Simulation summary

With DFT-PBE, we obtain for the (001) surface of LaNbO4 (I41/a) (5.9 Å film) a mean distance to the closest neighbouring atom of 1.951 angstrom, a film thickness (nucleus to nucleus) of 4.681 angstrom and a minimum distance between any two atoms of 1.830 angstrom. Calculations on the (110) surface of Cs2GeF6 (Fm-3m) (6.5 Å film) with DFT-PBEsol yield an IP of 8.03 eV. Calculations on the (100) surface of Al3PAs2 (I-4m2) (5.9 Å film) with DFT (LDA) yield an IP of 5.60 eV. Calculations on a (010) film of Ta2AsP (about 8 Å thick ({100} on the underlying tetragonal axes), with Bi for the outermost As) with DFT (LDA) yield a work function Φ of 4.63 eV. With DFT-PBE, we obtain for In2CO (P3m1) (remark: doubtful) a density of states within about 0.4 eV of the Fermi energy of 0.177 states/eV per atom. Calculations on the neutral As vacancy in ZnSiAsSb (R3m) (28-atom cell, μi = μi(pure element)) with optB88-vdW (remark: doubtful: it includes the strain energy of another functional's geometry) yield an energy of formation of 1.84 eV. Measurements on BN (cubic, F-43m) find an electron affinity of -0.3 eV. With DFT-PBE, we obtain for wurtzite boron nitride(10-10) surface (8.9 Å slab) a CBM depth below vacuum of 2.59 eV. With r2SCAN+rVV10, we obtain for an atomically thin sheet of Hf2SSeTe2 (Cm) (N = 2 layers) (remark: doubtful) a work function Φ of 4.91 eV. With DFT-PBEsol, we obtain for an I substitutional on Se in a sheet of WSSe (1-in-12 replacement) (remark: doubtful) a work function Φ of 4.27 eV. Calculations on the neutral Si vacancy in carborundum (P6_3/mmc) (supercell of 36 atoms) with DFT-PBEsol (remark: doubtful) yield a density of states within about 0.4 eV of the Fermi energy of 0.253 states/eV per atom. Calculations on tetragonal CsAuCl3 perovskite (I4/mmm) with DFT-PBEsol yield a formation energy from the elements of -1.11 eV per atom. With PBEsol+D3, we obtain for the neutral K vacancy (10-fold site) in K4ZnP2 (R-3m) (supercell of 28 atoms) a computed maximum gap around the Fermi energy of 0.937 eV and a computed E_gap (HOMO-LUMO) of 0.000 eV. With PBE+D3(BJ), we obtain for In3GaTe2Se2 (Cm) a unit cell dimension a of 17.26 angstrom, a b-axis lattice constant of 4.099 angstrom, a cell parameter along the c axis of 7.113 angstrom, a theoretical density of 5.533 g/cm^3, a mean distance to the closest neighbouring atom of 2.652 angstrom and a lattice parameter β (conventional cell) of 99.36 °. Calculations on the neutral Ge vacancy in Si4GeSn3 (P2) (32-atom cell, μi = μi(pure element)) with MACE-MPA-0 (machine-learned potential) yield an energy of formation of 1.05 eV. With DFT-PBE, we obtain for Ni2GeSi(1 0 0) surface (Pmn2_1) (10.2 Å slab) a mean distance to the closest neighbouring atom of 2.301 angstrom, a film thickness (nucleus to nucleus) of 8.635 angstrom and a minimum distance between any two atoms of 2.241 angstrom. Calculations on InAl2Sb3(1 0 0) surface (I-4m2) (6.7 Å slab) with hybrid DFT (HSE06) yield a CBM depth below vacuum of 4.55 eV.